| Crystal | Space group | Method | Heat of formation [eV atom⁻¹] |
|---|---|---|---|
| W4Sb2Se11 | P3 | optB86b-vdW | -0.4 |
| Ti2MoN4 | P63/m | r²SCAN | -1.3 |